DFT results

Calculations on TaN(10-10) (P-6m2) on top of Fe2B(101) (I4/mcm) with r²SCAN+rVV10 yield a work of separation of 2.59 J/m², a shortest distance across of 1.50 Å and a contact potential of 1.13 eV.
With r²SCAN+rVV10, we obtain for LaSe(100) (Fm-3m) on top of InP(110) (F-43m) (remark: this method failed a lab check: work of separation) a work of separation of 1.17 J/m².
With r²SCAN+rVV10, we obtain for Cu2CdSnTe4(001) (I-42m) on top of BaSnO3(100) (Pm-3m) a work of separation of 0.638 J/m², a shortest distance across of 1.97 Å and an interface dipole of 0.519 eV.
Calculations on MgI2(01-11) (P-3m1) on top of NaErS2(10-14) (R-3m), lattice match 2 with r²SCAN+rVV10 yield a work of separation of 0.551 J/m², a shortest distance across of 2.53 Å and an interface dipole of 0.933 eV.
With r²SCAN+rVV10, we obtain for Bi2S3(100) (Pnma) on top of LaOF(101) (P4/nmm), lattice match 2 a work of separation of 0.418 J/m², a shortest distance across of 2.31 Å and an interface dipole of 0.587 eV.
Calculations on CdCN2(01-12) (R-3m) on top of HfZrO4(001) (P2_1) [ferroelectric hafnia (100)], lattice match 2 with r²SCAN+rVV10 yield a work of separation of 0.772 J/m², a shortest distance across of 2.28 Å and an interface dipole of -0.872 eV.
Calculations on Nb3Au(100) (Pm-3n) on top of MgS(100) (Fm-3m), lattice match 2 with r²SCAN+rVV10 (remark: this method failed a lab check: work of separation) yield a work of separation of 1.36 J/m².
Calculations on Zr9S2(001) (I4_1/amd) on top of HoTl(100) (Pm-3m) with r²SCAN+rVV10 yield a work of separation of 2.86 J/m², a shortest distance across of 2.95 Å and a contact potential of 0.235 eV.